DFT results

- Ag2Al (space group P4/nmm), (100) surface, 8.6 Å film: DFT (r2SCAN) mean distance to the nearest neighbour 2.762 Å, distance between the film's outermost nuclei 6.947 Å, shortest distance between two atoms 2.732 Å
- Ta3WCu4Al4 (space group Cm), neutral Ta vacancy (next to 7 Al, 5 Cu and 4 Ta), 36-atom cell: DFT (PBEsol) density of states within about 0.4 eV of the Fermi level 0.473 states/eV per atom
- ordered InP₀.₅Sb₀.₅, (110) slab, thickness ≈ 9 Å, N substituted for the outermost P: hybrid DFT (HSE06) electron affinity 4.03 eV
- FeRuSr₄O₈ (space group Cmmm), neutral interstitial Sr, supercell size: 28 atoms: DFT (PBEsol) density of states within about 0.4 eV of the Fermi level 0.397 states/eV per atom, spin polarisation near the Fermi level 12.12 %, net spin moment of the cell 8.76 μB, largest spin moment on one atom 3.107 μB
- In₄Pd₅Zr (110) surface (space group P4/mmm), film thickness 9.4 Å: MS-B86bl (remark: doubtful: it includes the strain energy of another functional's geometry) surface energy 0.86 J/m2
- Ge3N4 (space group I41/amd), Fe substituting for Ge (4-fold site), 1 in 12: DFT (r2SCAN) lattice constant a 5.822 Å, lattice constant c 8.253 Å, mean distance from the doped site to its 4 nearest neighbours 1.922 Å, change in volume per atom 0.620 %
- Ni₈Hf (110) surface (space group I4/mmm), film thickness 10.7 Å: hybrid DFT (HSE06) theoretical band gap 0.00 eV
- ThCaI₆ (space group C2/m), two-dimensional crystal, 1-layer-thick film: r2SCAN+D3(BJ) theoretical band gap 3.28 eV
- Cu₄Pd (010) surface (space group C2/m), film thickness 7.3 Å: DFT (PBEsol) work function 4.73 eV
- AlIrO₄ (space group Cmmm): DFT (r2SCAN) density of states within about 0.4 eV of the Fermi level 0.431 states/eV per atom, shear modulus (Hill average) 126.6 GPa, Young's modulus (Hill average) 325.1 GPa, Poisson's ratio (Hill average) 0.284, longitudinal speed of sound in a polycrystal 7.254 km/s, transverse speed of sound in a polycrystal 3.984 km/s
- Pt₂CoZr (space group I4/mmm): hybrid DFT (HSE06) net moment 0.54 μB/atom
- AlTi₃C (space group R-3m): DFT (r2SCAN) lattice constant a 5.900 Å, lattice constant c 7.219 Å, density 4.180 g/cm³, mean distance to the nearest neighbour 2.258 Å, mean distance from C to its 6 nearest neighbours 2.085 Å
- WTaN₂ (110) surface (space group Cmc2₁), film thickness 8.1 Å: r2SCAN+SOC work function 3.84 eV
- Rh₂TaMg (space group I4/mmm), neutral vacancy on the Ta sublattice, supercell size: 32 atoms: DFT (r2SCAN) mean outward shift of the defect site's first shell of neighbours -0.001 Å, largest shift of a host atom 0.184 Å
- TlSrO₂Br (010) surface (space group P2₁/m), film thickness 8.7 Å: TASK ionization energy 5.77 eV
- Ga₂In₃As₂PSb₂ (space group C2): GAM energy of formation -0.10 eV/atom
- Ag₄Si₂SeSTe₄ (space group Cm): PET-MAD-S 1.6 (machine-learned potential) bulk modulus 42 GPa
- SnCa₃ (10-11) surface (space group P6₃/m), film thickness 12.4 Å: vdW-DF3-opt1 density of states within about 0.2 eV of the Fermi level 0.634 states/eV per atom
- Al₇Au (space group Fm-3m), neutral C in an interstitial position, supercell size: 64 atoms: DFT (LDA) density of states within about 0.4 eV of the Fermi level 0.368 states/eV per atom
- Be₂MgN₂ (space group P-3m1): DFT (r2SCAN) theoretical smallest direct gap 5.835 eV
- SrBaS₂O₈ (space group P-3m1), Cl on the O site (1-fold site), 1 out of 24: DD-r2SCANH theoretical gap between filled and empty levels 5.126 eV, net spin moment of the cell 1 μB, largest spin moment on one atom 0.237 μB
- Sn₅Se₅S (space group C2/m): DFT (PBEsol) energy of formation -0.40 eV/atom
- AgSc₃Mg₄ (space group P4/mmm), Ti on the Sc site (14-fold site), 1 out of 12: HISS (remark: doubtful: the cells may be in different spin or electronic states, so their differences needn't come from the stated change) density of states within about 0.4 eV of the Fermi level 0.461 states/eV per atom
- MoW₂Nb (space group F-43m): DFT (PBEsol) volume 16.0 Å³/atom
- AlCuNiTi, (110) slab, thickness ≈ 8 Å, Ir substituted for the outermost Al: DFT (r2SCAN) work function 4.78 eV
- BaH₂I₂O₇ (space group C2/c), As on the O site (site 4 of 4), 1 out of 14: DFT (PBEsol) net spin moment of the cell 1 μB, largest spin moment on one atom 0.183 μB
- SnAg₂BaSe₂STe (space group P1): DFT (r2SCAN) (remark: doubtful: it includes the strain energy of another functional's geometry) energy of mixing from BaAg2SnSe3Te and BaAg2SnS3Te in the P1 structure 3.145 meV/atom
- gamma-nickel orthosilicate: BEEF-vdW theoretical widest gap near the Fermi level 1.094 eV, theoretical gap between filled and empty levels 1.094 eV
- Al₆AgNiPt₂ (11-20) surface (space group P3m1), film thickness 4.2 Å: DFT (PBEsol) surface energy 1.49 J/m2
- barium hexafluororhodate(IV) (space group R-3m), O on the F site, 16.7% O substitution: DFT (PBEsol) density of states within about 0.4 eV of the Fermi level 0.131 states/eV per atom, spin polarisation near the Fermi level -18.17 %, net spin moment of the cell 2 μB, largest spin moment on one atom 0.769 μB
- AgCa₅ (110) surface (space group P4/mmm), film thickness 10.7 Å: hybrid DFT (HSE06) theoretical band gap 0.00 eV
- Sn₃Cd₂MgO₆ (space group P1), In on the Cd site (site 1 of 2), 1 out of 4: rVV10 (remark: doubtful: it relaxed to a cell whose proportions differ from the given one's by over 8%) substitution energy 0.42 eV